Simulation summary

electron-induced loss of a singly charged hydrogen cation from gas-phase RuH2F2 leaving neutral RuHF2 and 2 free electrons; r2SCAN-D4//ωB97X-D3(BJ) (remark: not checked against measurements); thermochemical reaction threshold ΔE(0 K): 16.12 eV
bare Cu(100) substrate, ordered monolayer of the phosphonic acid C6H7O3P (R-PO(OH)2 → RPO3* + H2, R = phenyl), surface density 3.94 molecules per nm², 2 in each cell; BEEF-vdW on rev-vdW-DF2 geometries (remark: not checked against measurements); energy change per molecule on reaction of the gas with the uncoated surface (negative if energy is released): -1.14 eV; surface work function prior to functionalisation: 4.74 eV
sublimation of crystalline HfCl4 as intact molecules, one-dimensional polymer, space group P2/c, primitive-cell Z = 2; r2SCAN-D4//rev-vdW-DF2 (remark: the same calculation in rev-vdW-DF2 missed its lab check on differences between like compounds); electronic energy change on sublimation (no vibrational terms): 90.0 kJ mol⁻¹; enthalpy of sublimation at 298 K: 85.1 kJ mol⁻¹; DFT-D4 dispersion term in the electronic sublimation energy: 28.8 kJ mol⁻¹
a-InGaZnO4 (cooling rate 3 K/ps), O atom (bonded to 2 In, 1 Ga and 1 Zn at 2.12 to 2.19 Å), defect-free quenched configuration #8; LAK on r2SCAN geometries (remark: such values missed their lab check; a learned potential made the glass); ¹⁷O quadrupolar coupling constant C_Q: -1.89 MHz
cyclo[CCHCHCHCH] adsorbed on Al/Sc-terminated Al3Sc(111) precovered with 10.3 N per nm², surface cell area 1.16 nm²; r2SCAN+rVV10//rev-vdW-DF2 (remark: the same calculation in rev-vdW-DF2 missed its lab check on clean surfaces; the surface itself rearranges; may include a further rebuilding of the surface); reaction energy of formation from gaseous CH4 and gaseous H2: 4.76 eV; ΔE_ads relative to the clean surface (positive = weaker adsorption): -0.89 eV
chlorine-modified NiSi(010) (initially bare, 0.9 adsorbed Cl/nm², Pnma indexing with b as the smallest lattice constant), 1.13 nm² surface cell; RPBE//r2SCAN+rVV10 (remark: the starting surface has a lower form); electron work function: 4.72 eV; work-function difference, modified minus unmodified surface: 0.17 eV
Au atom inserted into amorphous Cu50Ta50, atom relaxed after insertion at the largest voids, unweighted mean over sites; PBEsol on r2SCAN geometries (remark: the same calculation in r2SCAN missed its lab check; a learned potential made the glass; single hops understate the barrier to diffusion); single-hop diffusion barrier, easiest hop: 1.36 eV
α-GaN, Sr substitutional on Ga, ground-state configuration in each charge state; hybrid DFT (HSE06) (remark: not checked against measurements); lowest eigenvalue of the elastic dipole tensor in charge state 0 (positive for lattice expansion): 16.6 eV; P2 (q = 0), elastic dipole tensor eigenvalue with P1 ≤ P2 ≤ P3 (positive for expansion): 19.6 eV; largest principal value of the elastic dipole tensor in charge state 0 (positive for lattice expansion): 21.3 eV
CH3Cl* → CH3* + Cl* on the Sc/Si-terminated ScSi(010) surface (lattice constants c < a < b); rev-vdW-DF2; stretched C-Cl bond length in the TS geometry (bond breaking): 2.00 Å; absolute value of the transition-state imaginary frequency, frozen slab: 257 1/cm; net QTAIM charge on the adsorbate in the transition state: -0.38 e; ΔZPE‡ (forward): -0.06 eV
amorphous multicomponent oxide with In, Ga and Zn cations in a mole ratio of 5:1:6, O atom (bonded to 2 In and 2 Zn at 1.97 to 2.24 Å), defect-free quenched configuration #3; r2SCAN with semicore states (remark: such values missed their lab check; a learned potential made the glass; the sign means little, as η is near 1); ¹⁷O quadrupolar coupling constant C_Q: -2.12 MHz
initially bare anatase TiO2(101), after replacing 1.7 O per nm² by S, reaction O(surface) + 1/2 S2(g) → S(surface) + 1/2 O2(g), 1.16 nm² surface cell; r2SCAN+rVV10 (remark: not checked against measurements); coverage-averaged reaction energy, 0 → this coverage: 1.87 eV
GaAs:Bi (F-43m, [Bi] = 1.4×10²¹ cm⁻³, 6.25% of the As sublattice), ordered neutral dopants, r2SCAN lattice parameters of the pristine host, site symmetry -43m; DFT (r2SCAN) (remark: not checked against measurements); average first-shell distance around bismuth: 2.633 Å; Bi displacement from the substitutional site: 0.00 Å; ⟨dNN⟩ of the replaced atom in the pure host: 2.454 Å
unsupported 6-cation-layer slab model of the rutile (P42/mnm) SnO2 (101) surface, biaxially strained by -2%, no adsorbates; one-shot HSE06 on r2SCAN+rVV10 orbitals and geometries (remark: not checked against measurements; a one-shot gap may be too wide; the k-mesh can miss a band edge); electron affinity (EA) based on the bulk conduction band edge, averaged over the top and bottom surfaces: 5.67 eV
loss of a neutral H atom from gaseous CH⁻ to give C⁻; ωB97M-V//ωB97X-D3(BJ) (remark: not checked against measurements); ΔE_diss(0 K): 3.37 eV
zinc blende GaN with Nd on 33.3% of the cation sites, stress-free, one quasi-random Ga32Nd16N48 cell; r2SCAN+rVV10 (remark: not checked against measurements); a-axis lattice parameter: 4.794 Å
amorphous SiO2 with 4.1 OH per nm², reaction O-H* + O-SiCl3* → (O)2SiCl2* + HCl (later ligand exchange; following O-H* + SiCl4 → O-SiCl3* + HCl; the grafted Si is bonded to one O of the surface), 1.45 nm² cell; ωB97M-V//r2SCAN+rVV10 with a CCSD(T) cluster correction (remark: not checked against measurements; one patch of a glass that a learned potential made); net reaction energy to the desorbed, separated products: 0.26 eV; E_rxn, adsorbed final state, no desorption: 0.05 eV; desorption energy E_des (gaseous product): 0.21 eV
bare GaAs (110) substrate, Cl atom (in ClH2Si; bonded to Si) of reacted SiH2Cl2 (split into ClH2Si (on As) and Cl (on Ga)), coverage = 0.74/nm2; r2SCAN ΔSCF on r2SCAN+rVV10 geometries (remark: its lab check passed, but had no case like this; other products may be lower); Cl 2p3/2 core ionization energy (relative to the vacuum level of the surface with no adsorbate, calibrated using one experimental peak): 204.86 eV
isolated neutral V–In diatomic system, lowest electronic state found, head-on collision, vs. center-of-mass energy; scalar-relativistic Hartree-Fock (remark: not checked against measurements); minimum approach distance at an energy of 1 eV: 2.363 Å; minimum approach distance at an energy of 3 eV: 2.078 Å; minimum approach distance at an energy of 10 eV: 1.741 Å; minimum approach distance at an energy of 30 eV: 1.431 Å; minimum approach distance at an energy of 100 eV: 1.113 Å; minimum approach distance at an energy of 300 eV: 0.841 Å
MoSi2, step edge parallel to [1-10] between (110) terraces, C11b structure, unreconstructed, one layer high, from the vicinal (2 2 -1) surface with terraces 15.6 Å wide, second lowest-energy edge termination in PBEsol at midway chemical potentials, whose least coordinated atom is Si with 5 neighbours, stoichiometric, mean over the Si atoms with 9 neighbours within 3.13 Å; DFT-PBEsol; atomic shift from the bulk-truncated position perpendicular to the vicinal plane (positive toward the vacuum): 0.09 Å; mean bond-length relaxation (d − d_bulk)/d_bulk: 0.8 %
the gas-phase dissociative electron attachment e⁻ + RuMe(CO) → RuMe⁻ + CO; PBE0-D3(BJ)//ωB97X-D3(BJ) (remark: not checked against measurements); thermochemical reaction threshold ΔE(0 K): 1.52 eV
O vacancy near the interface of monoclinic-phase HfO2(001) on an amorphous SiO2 layer, z = 4.6 Å into a-SiO2 (z = 0 at interface 2), bonding neighbors: 2 Si; HISS (remark: one site in one model; a metastable level in HSE06; the same calculation in HSE06 missed its lab check); E(+1/0) − Ev, m-HfO2: 1.67 eV
the gas-phase ligand exchange Ni(CH2CHCH2)Cp + AlH(CH3)2 → NiHCp + Al(CH2CHCH2)(CH3)2; ωB97X-D3(BJ) (remark: spin-contaminated); relative entropy ΔS of the singlet TS in step 1 of 2 at 298 K and 1 bar (separated reactants as zero): -179.1 J/(mol K); vibrational zero-point term in H(TS) − H(separated reactants) for elementary step 1 of 2 along the singlet route: 3.1 kJ mol⁻¹
Lu-substituted wurtzite GaN (41.7% cation-site substitution), stress-free, Ga28Lu20N48 SQS supercell, one configuration, monodomain; r2SCAN+rVV10; clamped-ion piezoelectric coefficient e33: -0.77 C m⁻²; internal-strain term of e33: 2.65 C m⁻²; elastic stiffness coefficient C33, clamped-ion contribution: 332 GPa
clean ruthenium (0001) surface, tricarbonyl(trimethylenemethane)ruthenium adsorbed on a full inhibitor layer of iodoethane (bound by EtI → C2H4* + I* + ½ H2; 2.5 per nm²), less one molecule per cell,, 1.57 nm² supercell, gas pressure 10 Pa; transition-state theory on rev-vdW-DF2//r2SCAN+rVV10 (remark: not checked against measurements; the inhibitors move aside, over an unknown barrier; with estimated vibrations); log10 of the equilibrium site occupancy (fraction of sites) by the intact molecule at 250 °C, neglecting reactions: 0.0
amorphous HfO2 with 6.7 OH per nm², Sn atom (bonded to 4 N, and to O of the surface) of intact adsorbed Sn(NMe2)4, coverage 0.84 per nm²; r2SCAN ΔSCF on r2SCAN+rVV10 geometries (remark: its lab check passed, but had no case like this; one small patch, and a learned potential made the glass; its calibration, in a metal, may not carry over; at best metastable, as a reacted form is lower; a bond of the surface opens); Sn 3d5/2 core ionization energy (relative to the vacuum level of the surface with no adsorbate, calibrated using one experimental peak): 491.07 eV
the gas-phase dissociative ionization e⁻ + SiH2Br → SiHBr + H⁺ + 2 e⁻; ωB97M-V//ωB97X-D3(BJ) (remark: not checked against measurements); thermochemical reaction threshold ΔE(0 K): 15.82 eV
clean (100) surface of TiN, reaction SiMe(NMe2)3 → C7H20N3Si* + H* (by C-H scission, with the H going to the surface's N; SiMe(NMe2)3 = tris(dimethylamino)(methyl)silane), 1.16 nm² supercell; optB88-vdW//r2SCAN+rVV10 (remark: r2SCAN+rVV10 missed its lab check on barriers); surface reaction barrier starting from the adsorbed state: 1.15 eV; energy of the transition state with respect to the separated reactants: -0.10 eV
S substituting for Ti at the coincidence interface of C54 TiSi2(001) with Ti-terminated TiN(111), one solute per 1.38 nm² of interface, 7:19 surface-cell match, rotation angle 4.2°, TiN under -3.1% and -3.6% in-plane strain, a shortest, c longest; DFT (r2SCAN) (remark: not checked against measurements; an idealized interface, with no sites tried inside the TiN; may not be fully relaxed; the host has moments that may be an artifact; the interface was relaxed in a higher electronic state; the conductor would break within itself first); E_seg,FS (substitutional site in bulk TiSi2, solute on the TiSi2 fracture surface, negative if favourable): -5.58 eV
amorphous multicomponent oxide with In, Ga and Zn cations in a mole ratio of 3:1:2, O atom (bonded to 3 In and 1 Zn at 2.10 to 2.21 Å), defect-free quenched configuration #6; r2SCAN with semicore states (remark: such values missed their lab check; a learned potential made the glass); ¹⁷O quadrupolar coupling constant C_Q: -2.19 MHz
beta-Si3N4, Rh substitutional on Si, ground-state configuration in each charge state; hybrid DFT (HSE06) (remark: the supercell may bias an open shell's anisotropy; not checked against measurements); E_f(strained) − E_f(unstrained) for q = -1 at EF = E_VBM, hydrostatic ΔV/V0 = -1.5%: 202 meV; E_f(strained) − E_f(unstrained) for q = -1 at EF = E_VBM, hydrostatic ΔV/V0 = +1.5%: -211 meV; formation energy at -2% (001) biaxial strain relative to the unstrained crystal, charge state -1, Fermi level at the valence band maximum: 252 meV; formation energy at +2% (001) biaxial strain relative to the unstrained crystal, charge state -1, Fermi level at the valence band maximum: -412 meV; E_form(ε = -1%) − E_form(ε = 0), uniaxial σ ∥ [100], q = -1, EF = EV, lowest-energy orientation: -26 meV; E_form(ε = +1%) − E_form(ε = 0), uniaxial σ ∥ [100], q = -1, EF = EV, lowest-energy orientation: -170 meV
N-covered NiAl(110) at a coverage of 8.7 N atoms/nm², starting from the clean surface, reaction NH3(g) → N(surface) + 3/2 H2(g), 0.92 nm² surface cell; RPBE//r2SCAN+rVV10 (remark: r2SCAN+rVV10 missed its lab check; a rebuilt layer, which a real surface needn't reach; r2SCAN+rVV10's magnetism here may be an artefact; this coverage is unstable against its neighbours, or a lower structure was missed); coverage-averaged reaction energy, 0 → this coverage: 0.97 eV
reaction AlH2(hfac)* → AlH(hfac)* + H* on Al-terminated θ-CuAl2(001), hfac: hexafluoroacetylacetonate; harmonic transition-state theory on rev-vdW-DF2 (remark: this method missed its lab check on barriers); log₁₀ of the forward rate constant kf (s⁻¹) at 200 °C: 7.9; log₁₀ of the forward rate constant kf (s⁻¹) at 300 °C: 8.8; log₁₀ of the forward rate constant kf (s⁻¹) at 400 °C: 9.5; log10(k_rev/s⁻¹) at 300 °C, per site at unit coverages: 8.3; common logarithm of the reaction probability per molecule striking the surface from the gas at 300 °C: 0.0